orthorhombic ScIn3Cr2O12 [Amm2, No. 38] by LDA+U (remark: doubtful: it includes the strain energy of another functional's geometry) → ΔE_mix vs. I-42m In2CrO6 and I-42m Sc2CrO6 10.56 meV/atom